Calculated properties

According to r2SCAN meta-GGA, C-site Mo in 4H-silicon carbide (4H polytype, hexagonal C site, charge state +2, Mo relaxed off-center, resembling a vacancy-interstitial pair) has an interatomic distance between Mo and the closest of the silicon atoms neighboring it or its unrelaxed position of 2.19 Å, a radial force constant for the shortest Mo–Si contact (counting Si atoms neighbouring Mo or its unrelaxed site) of 20.0 eV/Å², a molybdenum–carbon separation (2 closest C atoms neighbouring Mo or its initial position) of 2.23 Å, a spring constant for stretching between molybdenum and each of the 2 closest carbon atoms adjacent to it or to its initial position of 9.8 eV/Å², a Mo–Si distance for the 2nd to 3rd nearest Si atoms among the neighbors of Mo and of its initial site of 2.32 Å and a spring constant for stretching between molybdenum and each of the 2nd through 3rd closest silicon atoms adjacent to it or to its initial position of 11.8 eV/Å².
According to DFT (PBEsol), a Mo interstitial in diamond cubic silicon (charge-neutral) (remark: from a small supercell, whose images affect the defect strongly) has a Mo–Si interatomic distance (4 closest Si neighbours) of 2.45 Å, a longitudinal force constant ΦL(Mo–Si) for the 4 Si atoms nearest to Mo of 5.8 eV/Å², a Mo–Si distance (5th to 10th nearest Si atoms) of 2.73 Å and a bond-stretching force constant k between Mo and its 5th through 10th closest Si atoms of 2.7 eV/Å².